Calculations on Mg4InPTe4 (P21) (carriers: holes) with HSE06 yield a smallest principal hole effective mass (HSE06) of 0.81 mₑ, a HSE06 hole effective mass along the heaviest direction of 0.92 mₑ, an assured valence-band density of states effective mass at the HSE06 level of 0.99 mₑ, a HSE06 hole complexity factor of 1.2, an assured hole complexity factor calculated with the HSE06 hybrid functional of 1.2 and a min[E_VB1(k) − E_VB2(k)] for the top two valence bands near the VBM (HSE06) of 0.02 eV. Calculations on CaPbS2 (Fd-3m) (carriers: holes) with HSE06 yield a smallest principal hole effective mass (HSE06) of 0.61 mₑ, a HSE06 hole effective mass along the heaviest direction of 0.61 mₑ, an assured valence-band density of states effective mass at the HSE06 level of 1.42 mₑ, a HSE06 hole complexity factor of 3.5, an assured hole complexity factor calculated with the HSE06 hybrid functional of 3.5 and a min[E_VB1(k) − E_VB2(k)] for the top two valence bands near the VBM (HSE06) of 0.62 eV. With HSE06, we obtain for Tl4ZrS4 (P-421c) (carriers: holes) a smallest principal hole effective mass (HSE06) of 1.79 mₑ, a HSE06 hole effective mass along the heaviest direction of 2.35 mₑ, an assured valence-band density of states effective mass at the HSE06 level of 2.69 mₑ, a HSE06 hole complexity factor of 1.6, an assured hole complexity factor calculated with the HSE06 hybrid functional of 1.6 and a min[E_VB1(k) − E_VB2(k)] for the top two valence bands near the VBM (HSE06) of 0.00 eV. With HSE06, we obtain for rock salt calcium sulfide (Fm-3m) (carriers: holes) a smallest principal hole effective mass (HSE06) of 0.85 mₑ, a HSE06 hole effective mass along the heaviest direction of 0.85 mₑ, an assured valence-band density of states effective mass at the HSE06 level of 1.19 mₑ, a HSE06 hole complexity factor of 1.7, an assured hole complexity factor calculated with the HSE06 hybrid functional of 1.7 and a min[E_VB1(k) − E_VB2(k)] for the top two valence bands near the VBM (HSE06) of 0.00 eV. With HSE06, we obtain for Al3AsTe3 (C2221) (carriers: holes) a smallest principal hole effective mass (HSE06) of 0.43 mₑ, a HSE06 hole effective mass along the heaviest direction of 0.74 mₑ, an assured valence-band density of states effective mass at the HSE06 level of 0.52 mₑ, a HSE06 hole complexity factor of 0.8, an assured hole complexity factor calculated with the HSE06 hybrid functional of 0.8 and a min[E_VB1(k) − E_VB2(k)] for the top two valence bands near the VBM (HSE06) of 0.16 eV. With HSE06, we obtain for CdBeSeS (Cc) (carriers: holes) a smallest principal hole effective mass (HSE06) of 0.22 mₑ, a HSE06 hole effective mass along the heaviest direction of 1.87 mₑ, an assured valence-band density of states effective mass at the HSE06 level of 0.65 mₑ, a HSE06 hole complexity factor of 1.5, an assured hole complexity factor calculated with the HSE06 hybrid functional of 1.5 and a min[E_VB1(k) − E_VB2(k)] for the top two valence bands near the VBM (HSE06) of 0.17 eV. Calculations on MgCd2Se3 (Cmc21) (carriers: holes) with HSE06 yield a smallest principal hole effective mass (HSE06) of 1.04 mₑ, a HSE06 hole effective mass along the heaviest direction of 1.14 mₑ, an assured valence-band density of states effective mass at the HSE06 level of 1.19 mₑ, a HSE06 hole complexity factor of 1.1, an assured hole complexity factor calculated with the HSE06 hybrid functional of 1.1 and a min[E_VB1(k) − E_VB2(k)] for the top two valence bands near the VBM (HSE06) of 0.02 eV. With HSE06, we obtain for AgGePH3I3 (Cc) (carriers: holes) a smallest principal hole effective mass (HSE06) of 0.49 mₑ, a HSE06 hole effective mass along the heaviest direction of 0.82 mₑ, an assured valence-band density of states effective mass at the HSE06 level of 0.60 mₑ, a HSE06 hole complexity factor of 0.9, an assured hole complexity factor calculated with the HSE06 hybrid functional of 0.9 and a min[E_VB1(k) − E_VB2(k)] for the top two valence bands near the VBM (HSE06) of 0.21 eV. With HSE06, we obtain for Zn2Be2SeS3 (Pmn21) (carriers: holes) a smallest principal hole effective mass (HSE06) of 0.31 mₑ, a HSE06 hole effective mass along the heaviest direction of 1.86 mₑ, an assured valence-band density of states effective mass at the HSE06 level of 0.90 mₑ, a HSE06 hole complexity factor of 1.5, an assured hole complexity factor calculated with the HSE06 hybrid functional of 1.5 and a min[E_VB1(k) − E_VB2(k)] for the top two valence bands near the VBM (HSE06) of 0.22 eV. With HSE06, we obtain for Mg2Al2GeTe3 (P21) (carriers: holes) a smallest principal hole effective mass (HSE06) of 0.21 mₑ, a HSE06 hole effective mass along the heaviest direction of 40.65 mₑ, an assured valence-band density of states effective mass at the HSE06 level of 1.32 mₑ, a HSE06 hole complexity factor of 4.9, an assured hole complexity factor calculated with the HSE06 hybrid functional of 3.9 and a min[E_VB1(k) − E_VB2(k)] for the top two valence bands near the VBM (HSE06) of 0.25 eV. With HSE06, we obtain for Cu2MgSiTe4 (Pc) (carriers: holes) a smallest principal hole effective mass (HSE06) of 0.28 mₑ, a HSE06 hole effective mass along the heaviest direction of 0.99 mₑ, an assured valence-band density of states effective mass at the HSE06 level of 0.44 mₑ, a HSE06 hole complexity factor of 0.9, an assured hole complexity factor calculated with the HSE06 hybrid functional of 0.9 and a min[E_VB1(k) − E_VB2(k)] for the top two valence bands near the VBM (HSE06) of 0.07 eV. With HSE06, we obtain for CuBe2AlTe3Se (P1) (carriers: holes) a smallest principal hole effective mass (HSE06) of 0.24 mₑ, a HSE06 hole effective mass along the heaviest direction of 1.04 mₑ, an assured valence-band density of states effective mass at the HSE06 level of 0.45 mₑ, a HSE06 hole complexity factor of 1.1, an assured hole complexity factor calculated with the HSE06 hybrid functional of 1.1 and a min[E_VB1(k) − E_VB2(k)] for the top two valence bands near the VBM (HSE06) of 0.07 eV.